First-principles data

rhombohedral YNiAuZn (No. 160), (0001) biaxial strain, ε = +0.75% | DFT-PBEsol | V/N 17.9 Å³ per atom
tetragonal Al6As5Sb (No. 115) | DFT-PBEsol | E_f -0.37 eV per atom